Computed values

TlCuHfS3 [Cmcm] / HSE / calculated VBM–CBM gap: 1.75 eV
Y2MgNi2 [Cmmm, No. 65] / r²SCAN / calculated VBM–CBM gap: 0.00 eV
SrIrIn2 [Cmcm] / r²SCAN / calculated VBM–CBM gap: 0.00 eV
MnP4O12 [Pbcn, No. 60] / HSE / calculated VBM–CBM gap: 3.10 eV
RbAgPuTe3 [Cmcm, No. 63] / HSE (remark: HSE06 closes the semilocal gap, though in our runs on magnetic salts it nearly always widened so narrow a gap, so its electrons may have settled in another state) / calculated VBM–CBM gap: 0.00 eV
InAlO3 [R-3] / HSE / calculated VBM–CBM gap: 4.33 eV
Y4RuCl4 [C2/c, No. 15] / HSE / calculated VBM–CBM gap: 1.08 eV
KV2(PO4)3 [Cc, No. 9] / HSE / calculated VBM–CBM gap: 2.69 eV